Computed values

compound & space group & case & theory & remark & result \\
\hline
Mg$_{3}$ScS$_{4}$ & Cmmm, No. 65 & - & r²SCAN & - & electron-phonon interaction constant lambda 0.223; average distance an electron travels between collisions at 300 K 8.481 nm \\
LuCu$_{2}$In & Fm$\bar{3}$m, No. 225 & on the lattice of LuAu2In & GGA-PBEsol & - & electron-phonon interaction constant lambda 0.609; average distance an electron travels between collisions at 300 K 5.434 nm \\
NiCu$_{2}$Al$_{3}$ & Cmmm, No. 65 & - & r²SCAN & - & electron-phonon interaction constant lambda 0.217; average distance an electron travels between collisions at 300 K 25.22 nm \\
TiYB4 & Pmmm, orthorhombic & 1/1 SL & r²SCAN & - & electron-phonon interaction constant lambda 0.328; average distance an electron travels between collisions at 300 K 11.00 nm \\
Zr$_{2}$PtPd & Cmmm, No. 65 & on the lattice of Ti2PtPd & r²SCAN & - & electron-phonon interaction constant lambda 0.521; average distance an electron travels between collisions at 300 K 6.371 nm \\
HfTaGe & Fmmm, No. 69 & - & r²SCAN & - & electron-phonon interaction constant lambda 0.403; average distance an electron travels between collisions at 300 K 4.949 nm \\
L12 YAl3 & Pm-3m & - & r²SCAN & - & electron-phonon interaction constant lambda 0.251; average distance an electron travels between collisions at 300 K 18.72 nm \\
SbRh$_{3}$ & Pm$\bar{3}$m, No. 221 & on the lattice of VRh3 & GGA-PBEsol & - & electron-phonon interaction constant lambda 0.155; average distance an electron travels between collisions at 300 K 13.23 nm \\
La$_{3}$ScS$_{4}$ & Cmmm, No. 65 & on the lattice of La3YS4 & r²SCAN & - & electron-phonon interaction constant lambda 0.667; average distance an electron travels between collisions at 300 K 3.679 nm \\
Au$_{2}$As & Immm, No. 71 & - & GGA-PBEsol & - & electron-phonon interaction constant lambda 0.955; average distance an electron travels between collisions at 300 K 3.949 nm \\
Pt2IrZn & Cmmm & on the lattice of Pt2NiZn & GGA-PBEsol & - & electron-phonon interaction constant lambda 0.354; average distance an electron travels between collisions at 300 K 8.442 nm \\
Ga$_{2}$AlN$_{2}$P & P3m1, No. 156 & +1% biaxial strain in the (11-20) plane & GGA-PBEsol & - & electron-phonon interaction constant lambda 0.243; average distance an electron travels between collisions at 300 K 17.57 nm \\
CaLaAu$_{2}$ & Fm$\bar{3}$m, No. 225 & - & r²SCAN & - & electron-phonon interaction constant lambda 0.500; average distance an electron travels between collisions at 300 K 5.453 nm \\
PtNiCu2Al4 & Pmmm & - & r²SCAN & - & electron-phonon interaction constant lambda 0.324; average distance an electron travels between collisions at 300 K 17.68 nm \\
TaReMoP$_{3}$ & Cm, No. 8 & - & r²SCAN & - & electron-phonon interaction constant lambda 0.322; average distance an electron travels between collisions at 300 K 7.580 nm \\
VMo & Pm$\bar{3}$m, No. 221 & 1 + 1 superlattice & r²SCAN & doubtful: two programs disagree under PBEsol & electron-phonon interaction constant lambda 0.325 \\
RuB & Immm & - & r²SCAN & - & electron-phonon interaction constant lambda 0.235; average distance an electron travels between collisions at 300 K 17.05 nm \\
TaWTi & Amm2, No. 38 & on the lattice of TaWMo & r²SCAN & - & electron-phonon interaction constant lambda 0.710; average distance an electron travels between collisions at 300 K 3.681 nm \\
Nb$_{4}$TiN$_{5}$ & Amm2, No. 38 & - & r²SCAN & - & electron-phonon interaction constant lambda 0.250; average distance an electron travels between collisions at 300 K 6.418 nm \\
Nb$_{2}$CN & Amm2, No. 38 & - & r²SCAN & - & electron-phonon interaction constant lambda 0.633; average distance an electron travels between collisions at 300 K 3.317 nm \\
Zr$_{2}$NbMo$_{5}$ & C2/m, No. 12 & - & r²SCAN & - & electron-phonon interaction constant lambda 0.593; average distance an electron travels between collisions at 300 K 6.468 nm \\
Mg$_{2}$GaGe & Amm2, No. 38 & - & r²SCAN & - & electron-phonon interaction constant lambda 0.242; average distance an electron travels between collisions at 300 K 20.66 nm \\
NbCd$_{3}$ & Pm$\bar{3}$m, No. 221 & - & GGA-PBEsol & - & electron-phonon interaction constant lambda 0.141; average distance an electron travels between collisions at 300 K 15.30 nm \\
VW & Amm2, No. 38 & on the lattice of TiW & GGA-PBEsol & - & electron-phonon interaction constant lambda 0.550; average distance an electron travels between collisions at 300 K 5.224 nm \\
LaZr$_{3}$ & Pmm2, No. 25 & - & r²SCAN & doubtful & electron-phonon interaction constant lambda 1.284; average distance an electron travels between collisions at 300 K 1.285 nm \\
VWIr$_{2}$ & Cmmm, No. 65 & - & r²SCAN & - & electron-phonon interaction constant lambda 0.640; average distance an electron travels between collisions at 300 K 5.775 nm \\
ScHf$_{3}$N$_{4}$ & Cmmm, No. 65 & - & GGA-PBEsol & - & electron-phonon interaction constant lambda 0.545; average distance an electron travels between collisions at 300 K 7.506 nm \\
Ti$_{2}$MoSn & Ama2, No. 40 & - & GGA-PBEsol & doubtful & electron-phonon interaction constant lambda 0.964; average distance an electron travels between collisions at 300 K 0.910 nm \\
orthorhombic molybdenum nickel boride & - & - & r²SCAN & - & electron-phonon interaction constant lambda 0.247; average distance an electron travels between collisions at 300 K 7.841 nm \\
H-phase Ti$_{2}$AlN & - & +3.38% shear strain between [0001] and [11-20] & r²SCAN & - & electron-phonon interaction constant lambda 0.288; average distance an electron travels between collisions at 300 K 7.913 nm \\
Zr$_{2}$PtSi$_{2}$ & Immm, No. 71 & - & r²SCAN & - & electron-phonon interaction constant lambda 0.336; average distance an electron travels between collisions at 300 K 6.913 nm \\
Ti$_{2}$TaNbC$_{4}$ & P2/m, No. 10 & - & r²SCAN & - & electron-phonon interaction constant lambda 0.566; average distance an electron travels between collisions at 300 K 5.727 nm \\